Simulation summary

Compound & Symmetry & System & Theory & Remark & Result \\
\hline
ZrSiC2 & Cm & at 6 GPa & GGA-PBE & doubtful: the gap is so narrow that the bands may be inverted & effective mass of electrons 1.90 m₀ \\
NiO & - & 2D form, +2.4% uniaxial strain in its plane, at right angles to a shortest lattice vector & RPBE & - & magnetic moment per atom 0.64 μB per atom \\
ZrHfO4 & I-4m2 & - & r²SCAN & - & theoretical band gap 4.66 eV \\
CoCu2Al & Cmmm & - & GGA-PBE & - & magnetic moment per atom 0.36 μB per atom \\
AgCuAl & C2/m & - & GGA-PBEsol & - & density of states within about 0.2 eV of the Fermi energy 0.242 states/eV per atom \\
MoSSe & - & 2D form, +1.5% uniaxial strain in its plane, at right angles to a shortest lattice vector, other dimensions held & Stillinger-Weber (force field) & - & strain energy per atom 2.103 meV per atom; uniaxial stress as force per unit width (positive for tension) 1.484 N/m \\
Ca2AsCl & P3m1 & -1.5% biaxial strain in the (0001) plane & GGA-PBEsol & without LO-TO splitting & maximum zone-center phonon frequency (no LO-TO splitting) 254 cm⁻¹ \\
PtNiSi2 & P21 & +1% biaxial strain in the (001) plane & GGA-PBE & - & volume 14.0 Å³ per atom \\